DFT results

Crystal & Symmetry & System & Method & Remark & γ$_{surf}$ [J/m2] \\
\hline
(100)-oriented LaPtBN surface & P4/nmm & 3.8 Å film & HSE06 & doubtful: it includes the strain energy of another functional's geometry & 1.4 \\
(010)-oriented Ag$_{2}$TlAsS$_{4}$ surface & I222 & 10.1 Å film & PBEsol & - & 0.2 \\
RhPtGe2 & Pmn21 & (100) surface, 9.1 Å film & r2SCAN & - & 1.6 \\
AuSbS2 & P-1 & (010) surface, 11.6 Å film & PET-MAD-S 1.6 (machine-learned potential) & - & 0.3 \\
(110)-oriented SrGaN surface & P4/nmm & 10.7 Å film & HSE06 & doubtful: it includes the strain energy of another functional's geometry & 0.5 \\
(100)-oriented InGa$_{4}$P$_{2}$As$_{3}$ surface & I$\bar{4}$m2 & 4.0 Å film & HISS & doubtful: it includes the strain energy of another functional's geometry & 0.6 \\
(010)-oriented VMoAs$_{4}$ surface & Cm & 9.8 Å film & optB86b-vdW & doubtful: it includes the strain energy of another functional's geometry & 1.6 \\
TaAu & P4/mmm & (110) surface, 12.2 Å film & r²SCAN+D3(BJ) & - & 2.5 \\